Simulation summary

compound, symmetry, case, method, remark, result
the gas-phase reaction Pt(MeCp)(CH3)3 → Pt(CH3)3 + MeCp, -, -, r²SCAN-D4//PBE0-D3(BJ), not checked against measurements, molar reaction enthalpy at 298 K 275.9 kJ/mol
the gas-phase dissociative ionization e⁻ + TeO2Br2 → TeOBr2 + O⁺ + 2 e⁻, -, -, r²SCAN-D4//ωB97X-D3(BJ), not checked against measurements, minimum energy thermochemically required for the reaction at 0 K 15.85 eV
"vacancy-compensated Pb-doped Pca2₁ ZrO2, Pb on 9.38% of cation sites and vacancies on 4.69% of O sites", -, "fully relaxed, one Zr29Pb3O61 SQS, lowest unconstrained polarization switching pathway found for 32 f.u.", HSE06 on r²SCAN+rVV10 geometries, -, computed E_gap (at the transition state) 3.90 eV
CH2NH2_ads on molybdenum (110), -, -, rev-vdW-DF2, -, "d(C_ads–Mo_surf), shortest 2.28 Å; d(N_ads–Mo_surf), shortest 2.23 Å; maximum C-H bond length within the adsorbate 1.13 Å; carbon–nitrogen bond length in the adsorbate 1.49 Å; nitrogen–hydrogen bond length in the adsorbate 1.02 Å"
SiCl4 adsorbed on the (111) facet of NiSi2 with Si as the terminating layer, -, -, rev-vdW-DF2, -, maximum Cl-Si bond length within the adsorbate 2.04 Å
FSG (SiOF) with 7 at.% F (modeled as Si36F8O68), -, "one Kr atom, closest guest–host pair Kr···O at 2.79 Å, in one cell's bottleneck, bounded by a ring of 7 Si plus 7 O and centred 2.02 Å from the nearest atom of the glass without the guest", transition-state theory on r²SCAN+rVV10, not checked against measurements; the glass is a bond-switching model; may hold only below about 10^5 Pa; uncertain by an order of magnitude or more; a real film may be far more permeable, common logarithm of that cell's permeation coefficient in mol/(m s Pa) for a dilute gas at 25 °C -35.5
CaRh2Ge2, "I4/mmm, #139", DFT-r2SCAN optimised crystal structure, LAK + Boltzmann transport with a constant mean free path, the same calculation in r2SCAN missed its lab check; the mean Hall coefficient's sign depends on the scattering that is assumed, Hall carrier concentration nH at 295 K (from the magnitude of the mean RH) 14.5 ×10²² cm⁻³; 295 K Hall mobility per nm of MFP 0.234 cm² V⁻¹ s⁻¹
amorphous InGaZnO4 generated with a cooling rate of 270 K/ps, -, "O atom (bonded to 2 Ga and 1 Zn at 1.81 to 1.93 Å), defect-free quenched configuration #8", r²SCAN with semicore states, such values missed their lab check; a learned potential made the glass, ¹⁷O C_Q 5.72 MHz
the 180° domain wall on (21-30) in wurtzite Al0.583Sc0.417N, -, "an IDB* with a kink every 2½ cells, whose step moves those kinks, one random arrangement of 216 sites", r²SCAN+rVV10, -, a-axis lattice parameter (single domain) 3.305 Å; unit-cell parameter c in the single-domain state 4.990 Å
two-atom system of uncharged Tc and I in free space, -, "lowest electronic state found, relative to the separated-atom limit", scalar-relativistic Hartree-Fock, not checked against measurements, interatomic potential at 1.4 Å 57.37 eV; interatomic potential at 1.5 Å 38.46 eV; interatomic potential at 1.6 Å 25.43 eV; interatomic potential at 1.8 Å 10.68 eV; interatomic potential at 2 Å 3.824 eV; interatomic potential at 2.2 Å 0.223 eV
AlMe2(OiPr) adsorbed on bare TiN(100), -, "coverage 0.86 per nm², intact", rev-vdW-DF2, -, length of the shortest adsorbate-to-surface O-Ti bond 2.11 Å
titanium, "P63/mmc, #194", under [0001] uniaxial tensile stress, r²SCAN, "in r2SCAN the structure is unstable, or nearly so, even before it's strained", interatomic distance for the most elongated Ti–Ti neighbor pair under 12.5% tensile strain 3.083 Å; interatomic distance for the most elongated Ti–Ti neighbor pair under 15% tensile strain 3.124 Å; interatomic distance for the most elongated Ti–Ti neighbor pair under 17.5% tensile strain 3.167 Å; interatomic distance for the most elongated Ti–Ti neighbor pair under 20% tensile strain 3.211 Å; interatomic distance for the most elongated Ti–Ti neighbor pair under 22.5% tensile strain 3.256 Å; interatomic distance for the most elongated Ti–Ti neighbor pair under 25% tensile strain 3.304 Å